Formula  Symmetry  Functional  Result  lab value
Hf2Zr3Sb3  No. 193  r2SCAN  magnetization M 0.16 μB per atom  -
Fe5Ga3Ge2  Cmcm  r2SCAN  E_f -0.05 eV atom⁻¹  -
D023 hafnium trialuminide  -  r2SCAN  second-order elastic constant C11 224 GPa; second-order elastic constant C12 72.2 GPa; second-order elastic constant C13 54.4 GPa; second-order elastic constant C33 219 GPa; second-order elastic constant C44 91.3 GPa; second-order elastic constant C66 111 GPa  -
La4PdZn3  No. 123  r2SCAN  PDOS(EF) of lanthanum 5d orbitals per eV per atom of La 1.27; PDOS(EF) of lanthanum 4f orbitals per eV per atom of La 0.11; PDOS(EF) of palladium 4d orbitals per eV per atom of Pd 0.15; PDOS(EF) of zinc 3d orbitals per eV per atom of Zn 0.021  -
NbS2Cl2  No. 12  r²SCAN+rVV10  G 18.7 GPa; Young's modulus E 46.6 GPa; Poisson's coefficient ν 0.25; theoretical density 3.50 g/cm^3; K 23.6 GPa; elastic anisotropy (universal index) 4.7  density 3.45 g/cm³ (monoclinic, X-ray density)
Co3Zn2Ga2  No. 166  r2SCAN  volume per atom 12.9 A^3/atom  -
Na2MgCrH6  No. 123  r2SCAN  E_f -0.22 eV atom⁻¹  -
Y6GeAs2Te3  No. 12  r²SCAN+rVV10  intensity reflection coefficient at 450 nm 33 %; intensity reflection coefficient at 550 nm 31 %; intensity reflection coefficient at 633 nm 32 %; intensity reflection coefficient at 650 nm 33 %  -